Within r2SCAN, tetragonal MnPd₄ (#87) is found to have a volume of 14.9 Å³ per atom.

Within r²SCAN+rVV10, monoclinic Ga₂AlAsSe₃ (#8) is found to have a calculated band gap of 0.86 eV.

Within spin-polarised G0W0 from HSE06, rhombohedral Sc₃VO₆ (#148) is found to have a margin from the conduction edge up to the lowest empty d level by G0W0 from HSE06 of 0.00 eV.

orthorhombic NiCrTiS₄ (#74) was studied in r²SCANh, where its largest atomic moment equals 2.79 μB and its magnetisation equals 0.19 T.